We ran r2SCAN+SOC on the (101) surface of RhCu4Zn5 (space group P4/mmm) (11.6 Å film) and found that its electron work function is 4.30 eV.

When NiTi4Ge3 (space group I4/mcm) is calculated with r²SCAN (remark: doubtful), the elastic tensor component C44 is 29.29 GPa, the Hill-averaged Poisson ratio is 0.320, the polycrystalline longitudinal sound velocity is 5.843 km s⁻¹, the aggregate shear-wave velocity VS is 3.005 km s⁻¹ and the θD^el is 406.0 K.

We ran vdW-DF3-opt2 on the (100) surface of BaAg4Sb2 (space group P42/mnm) (4.2 Å film) (remark: doubtful) and found that its electron work function is 4.16 eV.

We ran OFR2 on TaNbMo2 (space group Cmm2) (remark: doubtful: it includes the strain energy of another functional's geometry) and found that its formation enthalpy is -0.06 eV atom⁻¹.

When La5Si3O (space group Fmmm) is calculated with HSE06, the mean density of states in a window of roughly ±0.4 eV centred on EF is 0.632 states/eV per atom.

We ran PBEsol on Ga substituting for Zn (site 2 of 2) in CdHgZnTe3 (space group P3m1) (1 in 8) and found that its substitution energy is 0.65 eV.

When Ag substituting for Mo in cubic perovskite BaMoO3 (space group Pm-3m) (1 in 8) is calculated with r2SCAN+rVV10 (remark: doubtful), the substitution energy is 4.08 eV.

We ran BEEF-vdW on a neutral Co vacancy (site 1 of 2) in RuCo3Si8 (space group Fmmm) (24-atom cell) and found that its mean density of states in a window of roughly ±0.4 eV centred on EF is 0.400 states/eV per atom.

We ran r²SCAN on Mn substituting for Ta in Hf2TaAu (space group P4/mmm) (1 in 8) and found that its mean density of states in a window of roughly ±0.4 eV centred on EF is 0.883 states/eV per atom.

We ran HISS on Ta on the Nb site in MoW2Nb (space group Fm-3m) (6.25% Ta) and found that its mean density of states in a window of roughly ±0.4 eV centred on EF is 0.373 states/eV per atom.

We ran PBEsol on the (010) surface of In3Ga2P4Sb (space group Cm) (4.1 Å film) and found that its specific surface energy is 0.55 J/m².

When the (100) face of SnTe3 (space group P4/nmm) (11.0 Å film) is calculated with r2SCAN+SOC, the electron work function is 4.47 eV.